{"compound": "alpha-Al2O3", "space_group": "R-3c", "system": "Sb on Al's site, charge +1, spin 1/2, about C3 symmetry, nucleus: Al with 6 O at 1.83 to 2.00 Å, 3.47 Å from the atom with the most spin, mean of 3 alike", "method": "DD-PBE0 on HSE06 geometries", "remark": "this charge is never the stable one", "²⁷Al quadrupolar coupling constant [MHz]": -3.41, "spin density integrated over the atom's Voronoi cell [electrons]": 0.000}
{"compound": "2H-aluminium nitride", "system": "missing Al atom adjacent to interstitial H (v_{Al}–Hᵢ), charge -1, spin 1/2, about Cs symmetry, nucleus: Al with 4 N at 1.87 to 1.90 Å, 1.87 Å from the atom with the most spin", "method": "r²SCAN on HSE06 geometries", "²⁷Al quadrupolar coupling constant [MHz]": 3.76, "spin density integrated over the atom's Voronoi cell [electrons]": -0.001}